DFT results

surface reaction AlH(CH$_3$)$_2$* → Al(CH$_3$)$_2$* + H* over NiAl(110) (Al/Ni termination) at an iPr-amd coverage of 1.2 per nm², 1.64 nm² cell, iPr-amd: N,N'-diisopropylacetamidinate by rev-vdW-DF2 (remark: this method missed its lab check on clean surfaces' barriers) -> forward barrier E$_a$,fwd, referenced to the adsorbed reactant 0.07 eV, reverse reaction barrier with respect to separately adsorbed products 0.24 eV, E$_{TS}$ relative to the gas-phase reactant -1.66 eV
amorphous In-Ga-Zn-O (In:Ga:Zn = 2:3:1), In atom (bonded to 6 O at 2.05 to 2.30 Å), defect-free, melt-quenched sample 4 by r2SCAN (remark: such values missed their lab check, which had only other elements; a learned potential made the glass; the sign means little, as η is near 1) -> ¹¹⁵In NMR quadrupolar coupling parameter C_Q -214 MHz, asymmetry η$_Q$ of the quadrupole coupling tensor 0.90
rock-salt PbSe (space group Fm-3m), interstitial W by DD-RSH-CAM (remark: this charge state isn't settled) -> shortest W–Se separation, defect charge +4 2.46 angstrom, shortest W–Se separation, defect charge +3 2.45 angstrom
amorphous In-Ga-Zn oxide (In:Ga:Zn = 2:1:3), O atom (of those within 4 Å) whose 1s level changes most at an O vacancy (charge +2) by r2SCAN with a full core hole (remark: such values missed their lab check; a learned potential made the glass; some sites include a lasting rearrangement of the glass) -> O K-edge onset (σ = 0.25 Mb, 1 eV broadening, calibrated to expt. ZnO peak, avg. of 30 sites) 531.68 eV, minimum O K-edge absorption onset over 30 sites (cross-section threshold 0.25 Mb, 1 eV broadening, calibrated to the measured ZnO peak) 530.97 eV, maximum O K-edge absorption onset over 30 sites (cross-section threshold 0.25 Mb, 1 eV broadening, calibrated to the measured ZnO peak) 532.76 eV, standard deviation (1σ) of the O K-edge absorption onset over 30 sites 0.43 eV, average O K-edge XAS onset for the 3 atoms with 3 In and 1 Zn nearest neighbors (σ$_{abs}$ = 0.25 Mb, 1 eV broadening, calibrated against the measured peak of ZnO) 531.56 eV, site-averaged O K-edge XANES onset energy (5 sites with 1 In, 1 Ga, and 2 Zn nearest neighbors, 0.25 Mb cross-section criterion, 1 eV broadening, energy scale aligned with the measured ZnO peak) 531.79 eV
neutral complex [MoO$_2$(C$_2$HO$_4$)$_2$(C$_2$H$_2$O$_4$)] in water, distorted octahedral, singlet, ligand bound by 4 carboxyl O, protonated at carboxyl O ×4; ligand, in any protonation state: oxalate by B3LYP-D4/C-PCM with no outer waters -> length of the shortest bond between Mo and a carboxyl O of the ligand 1.962 angstrom, length of the longest molybdenum–carboxyl oxygen bond 2.349 angstrom, d(Mo–O$_{oxo}$) 1.686 angstrom
layered hexagonal phase of AlN containing zinc at 16.7% and titanium at 16.7% of the cation sites, constrained to stay flat, ε$_{xx}$ = ε$_{yy}$ = +1% referred to the wurtzite phase's (0001) plane, one SQS realization, Al$_{32}$Zn$_8$Ti$_8$N$_{48}$ by HSE06 on r2SCAN+rVV10 geometries (remark: this method missed its lab check) -> calculated energy gap (counting any defect levels) 1.39 eV
2×1-reconstructed (100) face of silicon with one hydrogen atom chemisorbed on every dimer atom, band of the Si-H stretch of SiH bonded to three Si (the higher in wavenumber of 2 such; one mode per cell) at the reacting site after the step Si-H* + Hf(MeCp)2Me(OMe) → Si-Hf(MeCp)2(OMe)* + CH4, 1.2 nm² surface cell by r2SCAN+rVV10 (remark: not checked against measurements; the product may have lower forms) -> infrared intensity I$_⊥$ (per cell, field perpendicular to the surface plane) 9.2 km/mol
HNMe2 adsorbed on hydroxylated monoclinic ZrO2(-111), with 2.3 terminal OH, 2.3 bridging OH and 2.3 H2O per nm², coverage 0.75 × 10¹⁴ cm⁻², molecular state by r2SCAN+rVV10 (remark: not checked against measurements) -> adsorption energy, negative when adsorption is favourable -1.27 eV